Computed values

H interstitial near the amorphous Al$_2$O$_3$/amorphous SiO$_2$ interface, depth of 3.5 Å in amorphous SiO$_2$ from interface 2, 1 O neighbor(s) in charge state +1, 2 Al neighbor(s) in charge state -1
functional: TASK
remark: one site in one model; a metastable level in HSE06; its depth differs with its charge; the same calculation in HSE06 missed its lab check
trap energy E$_T$ − E$_V$ for the 0/-1 transition, with respect to the a-Al$_2$O$_3$ valence band: 1.57 eV